## BiLuSi2O7 in C2, No. 5
MACE-MPA-0 (machine-learned potential) results
remark: without LO-TO splitting
top zone-centre optical mode: 1024 cm^-1

## V2Sn intermetallic in I4/mmm, No. 139
vdW-DF-C09 results
volume: 15.6 Å3/atom